Mo in Im-3m, Si-F pair (Si on Mo's site and F off-centre on a vacant Mo site), 108-site supercell, 2.65 Å apart, on lattice sites 2.73 Å apart, sharing no host neighbours, F beside 4 Mo; r²SCAN; shortest F-Mo distance: 2.18 Å; displacement of F off the lattice site: 1.06 Å